## Sc4Nb4Sn3Ge in No. 107
DFT (PBEsol) results
formation energy from the elements: -0.52 eV atom⁻¹

## MgIn4As4Se in No. 160
PET-OMAD-S+D3(BJ) (machine-learned potential) results
formation energy from the elements: -0.30 eV atom⁻¹

## Al5Bi2AsSb2 in No. 160
DFT (PBEsol) results
formation energy from the elements: -0.06 eV atom⁻¹

## Pt5Mg in No. 123
MACE-MPA-0 (machine-learned potential) results
formation energy from the elements: -0.30 eV atom⁻¹